DFT results

wurtzite gallium nitride (P63mc), W substitutional on Ga, charge +2, spin 1/2, about Cs symmetry, nucleus: Ga with 4 N at 1.91 to 2.06 Å, 3.2 Å from the atom with the most spin, mean of 2 alike; DD-PBE0 on HSE06 geometries; quadrupole coupling eQVzz/h of ⁶⁹Ga: 36.8 MHz; net spin on the atom (in its Voronoi cell): 0.004 electrons